DFT results

According to PBEsol, Ti₂VAu intermetallic in P4/mmm has a formation energy of -0.27 eV atom⁻¹. At the LDA level, the calcium tin selenide CaSnSe₂ in R3̄m shows a formation energy of -1.22 eV atom⁻¹. At the LDA level, MgPb₂SSe₂ in Imm2 shows a formation energy of -0.78 eV atom⁻¹. At the HSE06 level, Ir₂PtAl₄ intermetallic in R3̄m shows a formation energy of -1.08 eV atom⁻¹. At the LAK level, Al₂Ga₂N₃Sb in Cmm2 (remark: doubtful: it includes the strain energy of another functional's geometry) shows a formation energy of -0.27 eV atom⁻¹. At the rVV10 level, the yttrium aluminum indium chloride Y₂AlInCl₈ in P1̄ shows a formation energy of -1.94 eV atom⁻¹. At the rVV10 level, SnMgTe2 in P3m1 shows a formation energy of -0.45 eV atom⁻¹. According to HSE06, Ga₂In₂AsP₃ in Pm has a formation energy of -0.40 eV atom⁻¹. According to LDA, Mg3Nb2O8 in C2/m has a formation energy of -2.99 eV atom⁻¹. According to HSE06, Zr₆Nb intermetallic in R3̄ has a formation energy of 0.13 eV atom⁻¹. At the PBEsol level, TaH in Cccm shows a formation energy of -0.24 eV atom⁻¹. At the r2SCAN+SOC level, Sn2SeTe in P4/nmm (remark: doubtful: it includes the strain energy of another functional's geometry) shows a formation energy of -0.31 eV atom⁻¹. According to HSE06, Li2BaS2 in I4/mmm has a formation energy of -1.76 eV atom⁻¹. According to r2SCAN, the beryllium cadmium zinc sulfide BeCd₂ZnS₄ in R3m has a formation energy of -0.87 eV atom⁻¹. According to PBEsol, LaMgNS in P4/mmm has a formation energy of -1.31 eV atom⁻¹. At the revTPSS level, TaRuO4 in Cmmm (remark: doubtful: it includes the strain energy of another functional's geometry) shows a formation energy of -1.83 eV atom⁻¹. According to LDA, the platinum telluride PtTe in R3m (remark: doubtful: it includes the strain energy of another functional's geometry) has a formation energy of -0.26 eV atom⁻¹. According to LDA+SOC, PbSnTe2 in R-3m has a formation energy of -0.28 eV atom⁻¹. At the HSE06 level, Au₄Ca₄AsP₃ in Imm2 shows a formation energy of -0.94 eV atom⁻¹. At the SCAN level, AlBiS2 in P2/c (remark: doubtful: it includes the strain energy of another functional's geometry) shows a formation energy of -0.88 eV atom⁻¹. At the LDA level, the zirconium tungsten molybdenum silicide ZrW₂MoSi₈ in Pmmm (remark: doubtful: it includes the strain energy of another functional's geometry) shows a formation energy of -0.45 eV atom⁻¹. At the HSE06 level, SnGe₅S₂Te₄ in Cm shows a formation energy of -0.10 eV atom⁻¹. At the PBEsol level, GaIn₄P₄Sb in R3m shows a formation energy of -0.15 eV atom⁻¹. According to HSE06, Pd₉In₂Sn intermetallic in P3̄m1 has a formation energy of -0.64 eV atom⁻¹. At the SOGGA level, CsRbLi4Cl6 in C2/m (remark: doubtful: it includes the strain energy of another functional's geometry) shows a formation energy of -1.86 eV atom⁻¹. At the r2SCAN level, SrLaZn2Sb2 in P-3m1 shows a formation energy of -0.81 eV atom⁻¹. At the rev-vdW-DF2 level, the aluminum lead oxide AlPbO₃ in P3̄1m (remark: doubtful: it includes the strain energy of another functional's geometry) shows a formation energy of -2.03 eV atom⁻¹. According to AM05, Ba2AuCu in Fm-3m has a formation energy of -0.23 eV atom⁻¹. At the r2SCAN-L level, the hafnium zirconium carbide Hf₂ZrC₂ in R3̄m shows a formation energy of -0.89 eV atom⁻¹. At the r2SCAN level, the indium yttrium telluride InYTe₂ in R3m shows a formation energy of -1.15 eV atom⁻¹. At the r2SCAN level, the magnesium cadmium nitride Mg₂CdN₂ in I4/mmm shows a formation energy of -0.41 eV atom⁻¹. At the r2SCAN level, HfCuAg intermetallic in I4mm shows a formation energy of -0.02 eV atom⁻¹.